Computed values

- non-crystalline InGaZnO₄, O atom (neighbours Zn at 2.04 Å (which has 4 O), In at 2.08 Å (5 O), Zn at 2.09 Å (4 O), In at 2.11 Å (5 O); 2.75 Å from the defect) at an O vacancy (charge 0; the missing O was bonded to 2 In and 1 Zn; nearest metals Zn at 1.7 Å, In at 1.8 Å, In at 2.2 Å, Zn at 2.7 Å and Zn at 3.1 Å): LAK ΔSCF on r2SCAN geometries (remark: not checked against measurements; a learned potential made the glass) O 1s BE shift vs. mean O BE of the defect-free film -0.43 eV
- pair of neutral O and Ge atoms in vacuum, lowest electronic state found, positive if the Ge end is positive: scalar-relativistic r2SCAN electric dipole moment at an internuclear distance of 0.15 Å -4.58 D, electric dipole moment at an internuclear distance of 0.2 Å -3.81 D, electric dipole moment at an internuclear distance of 0.25 Å -2.94 D, electric dipole moment at an internuclear distance of 0.3 Å -0.72 D, electric dipole moment at an internuclear distance of 0.35 Å 2.32 D, electric dipole moment at an internuclear distance of 0.4 Å 3.05 D
- amorphous Si3N4 with 4.3 NH2 and 4.3 NH per nm², reaction Mo(CO)6 → Mo(CO)5* + CO at a full inhibitor layer of CF3COOH (bound by CF3COOH + NH2* → C2O2F3* + NH3; 3.4 per nm²), 1.16 nm² cell, gas at 10 Pa: transition-state theory on ωB97M-V//r2SCAN+rVV10 (remark: not checked against measurements; from a constrained structure, not a true saddle; its edge-sharing tetrahedra may be unusually reactive; one patch of a glass that a learned potential made; the slab has a lower form; with estimated vibrations) log₁₀ of the net reaction rate per surface site (s⁻¹) at 150 °C, side reactions ignored -13.8, log₁₀ of the net reaction rate per surface site (s⁻¹) at 250 °C, side reactions ignored -11.2, log₁₀ of the net reaction rate per surface site (s⁻¹) at 350 °C, side reactions ignored -9.4
- vapor-phase conversion of InCl₃ and SiH₂Cl₂ into InHCl₂ and SiHCl₃ by exchange of ligands: ωB97M-V//ωB97X-D3(BJ) (remark: not checked against measurements) enthalpic barrier at 298 K from infinitely separated reactants along the singlet reaction path 69.1 kJ/mol
- HfO2 [Pca21], vacancy of Hf next to a vacancy of O, charge -1, spin 1/2, on the O site with 3 Hf at a mean 2.10 Å, about C1 symmetry, nucleus: O with 3 Hf at 2.06 to 2.21 Å and 1 O at 2.22 Å, 2.22 Å from the atom with the most spin: DD-PBE0 on HSE06 geometries (remark: this charge is never the stable one; the electron may be partly the host's own) isotropic ¹⁷O hyperfine constant A_iso -51.7 MHz, A_dip(¹⁷O) (A∥ = A_iso + 2A_dip) -46.8 MHz, ¹⁷O NQCC -3.98 MHz, Voronoi atomic spin population ρ 0.283 electrons
- amorphous SiO₂ with an areal fluorine density of 4.1 atoms/nm², etch step (*O)SiF3 + CF2(g) → SiF3-CF2-*O (CF2 inserting into the Si-O back bond; once the site has reacted with 1 HF), at a site with one Si that starts bonded to F at 1.56, F at 1.57, F at 1.57 and O at 1.61 Å, whose 1.61 Å bond breaks, 1.45 nm² cell: r2SCAN+rVV10 (remark: this method missed its lab check on barriers; one patch of a glass that a learned potential made; one site of one small amorphous model; the surface is metastable, as it has a lower form) energy barrier from the adsorbed reactants to the transition state 0.39 eV, energy of the transition state with respect to the infinitely separated reactants 0.17 eV, reverse barrier 1.27 eV, largest energy rise from any state to a later one on the reaction profile (overall barrier) 0.39 eV
- uncovered (111) face of iridium, B atom (bonded to 3 H, and to 3 Ir of the surface) of intact adsorbed BH3, coverage 0.98 per nm²: r2SCAN on r2SCAN+rVV10 geometries (remark: at best metastable, as a reacted form is lower) Bader charge on B in the ground state 1.13 e, atoms-in-molecules (AIM) charge on B with the core vacancy present and its charge counted -0.37 e, Bader electrons gained by the adsorbate upon core-hole creation (overestimates the charge transfer) 1.19
- gaseous IrCl4⁻, triplet, anion of: iridium tetrachloride: PBE0-D3(BJ)//ωB97X-D3(BJ) (remark: the singlet is spin-contaminated, so the true gap is probably about twice this) singlet energy relative to the triplet (without ZPE) 0.27 eV
- gaseous WI2: r2SCAN-D4//PBE0-D3(BJ) energy of the broken-symmetry triplet relative to the quintet 61.7 kJ/mol
- the reaction TaCl5* + H* → TaCl4* + HCl* on Si-terminated TaSi2(10-12): r2SCAN+rVV10//rev-vdW-DF2 (remark: the same calculation in rev-vdW-DF2 missed its lab check) barrier height from the separately adsorbed reactants 1.78 eV
- HfZrO4 [Pc], F on O's site next to Ga on Hf's site, an ordered alloy, in its lowest form at each charge: HSE06 hybrid DFT (remark: not checked against measurements) hydrostatic strain-induced shift in formation energy for charge state q = 0 at ΔV/V = -1.5% -17 meV, hydrostatic strain-induced shift in formation energy for charge state q = 0 at ΔV/V = +1.5% 2 meV, change in defect formation energy at -2% biaxial strain in the (001) plane for charge state 0 -62 meV, change in defect formation energy at +2% biaxial strain in the (001) plane for charge state 0 -79 meV, change in defect formation energy at -1% strain under uniaxial stress along [100], charge state 0 18 meV, change in defect formation energy at +1% strain under uniaxial stress along [100], charge state 0 -31 meV
- the gas-phase reaction InBr → In + Br: PBE0-D3(BJ) (remark: not checked against measurements; spin-orbit coupling is treated only roughly) bond dissociation enthalpy, ΔH_298 373.0 kJ/mol, ΔrS(298 K, 1 bar) 89 J/(mol K)